With PET-MAD-S 1.6 (machine-learned potential), we obtain for CMoN2Ti2 (space group P3m1) a bulk elastic modulus of 269 GPa.
With r2SCAN, we obtain for AsB2N (space group P-4m2) a bulk elastic modulus of 206 GPa.